the step in which adsorbed CH3C(O)2CHC(CH2)O and adsorbed O react to give adsorbed CH3C(O)2CC(CH2)O and adsorbed OH on Mo(111) was studied in harmonic transition-state theory on rev-vdW-DF2 (remark: this method missed its lab check on barriers), where its log10 of the forward rate constant in s⁻¹ at 200 °C, per site at unit coverages equals -2.6, its log10 of the forward rate constant in s⁻¹ at 300 °C, per site at unit coverages equals 0.2, its log10 of the forward rate constant in s⁻¹ at 400 °C, per site at unit coverages equals 2.1 and its log10 of the reverse rate constant in s⁻¹ at 300 °C, per site at unit coverages equals 4.0.
H transfer from adsorbed CH3CH2OH to adsorbed acac, giving Hacac* + CH3CH2O*, on Pt(111) (Hacac: acetylacetone (enol), acac: acetylacetonate) was studied in harmonic transition-state theory on r2SCAN+rVV10//rev-vdW-DF2 (remark: the same calculation in rev-vdW-DF2 missed its lab check on barriers), where its log10 of the forward rate constant in s⁻¹ at 200 °C, per site at unit coverages equals 10.6, its log10 of the forward rate constant in s⁻¹ at 300 °C, per site at unit coverages equals 10.8, its log10 of the forward rate constant in s⁻¹ at 400 °C, per site at unit coverages equals 11.0 and its log10 of the reverse rate constant in s⁻¹ at 300 °C, per site at unit coverages equals 12.2.